the bismuth tungsten oxide Bi₆WO₁₂ (space group R3̄, rhombohedral) was studied in r²SCAN, where its static permittivity equals 51.0.
Within r2SCAN and r2SCAN+rVV10, BaTiS4 (space group C2/c) is found to have a static permittivity of 10.9.
spinel ZnCr₂Se₄ was studied in r2SCAN and HSE06, where its static permittivity equals 11.2.
SrMgP₃O₂N₅ (space group P2₁/c, monoclinic) was studied in r²SCAN, where its static permittivity equals 9.9.
Ba₅B₄TeO₁₄ (space group P4/mnc, tetragonal) was studied in r²SCAN, where its static permittivity equals 13.1.
Within r2SCAN+U and HSE06, YNiF5 (space group C2/c) is found to have a static permittivity of 6.4.
Within r²SCAN, BaSr(SeO₃)₂ (space group R3̄, rhombohedral) is found to have a static permittivity of 10.5.
Within r²SCAN, tetragonal Ruddlesden-Popper Sr₃Hf₂O₇ is found to have a static permittivity of 105.0.
Within r²SCAN, Zr₂ON₂ (space group P1, triclinic) is found to have a static permittivity of 28.4.
Within r²SCAN, Ba₈Al₁₀O₅(BO₃)₁₂ (space group P1̄, triclinic) is found to have a static permittivity of 8.1.
Within r²SCAN, Sc2W3O12 (space group Pbcn) is found to have a static permittivity of 7.5.
Within r²SCAN, AlSiO₃(OH) (space group P2₁/c, monoclinic) is found to have a static permittivity of 9.5.
Zn₂P₂Se₆ (zinc phosphorus triselenide) (space group C2/m, monoclinic) was studied in r2SCAN and r2SCAN+rVV10, where its static permittivity equals 15.2.
Within r²SCAN, the sodium calcium gallium phosphide Na₃Ca₃GaP₄ (space group P6₃mc, hexagonal) is found to have a static permittivity of 14.4.
BaCdAs₂O₇ (space group P1̄, triclinic) was studied in r²SCAN, where its static permittivity equals 10.3.
NiTeO3 (space group Pnma) was studied in r2SCAN+U and HSE06, where its static permittivity equals 15.6.